According to DD-PBE0 on HSE06 geometries, Be(Si) in diamond cubic elemental silicon (space group Fd-3m) (charge -1, spin 1/2, about C3v symmetry, nucleus: Si with 1 Be at 2.20 Å and 3 Si at 2.35 to 2.37 Å, 3.65 Å from the atom with the most spin, mean of 3 alike) (remark: probably depends on the cell's size; the isotropic part lacks core polarization) has an A_iso(²⁹Si) of -4.24 MHz and an anisotropic ²⁹Si hyperfine constant b (A∥ = a + 2b) of -2.91 MHz.